MgCdBe<sub>2</sub>S<sub>4</sub> (space group P3m1) by PBEsol → formation energy -0.93 eV atom⁻¹
Nb10Sn7 (space group P-31m) by TM → average volume per atom 19.3 Å³ per atom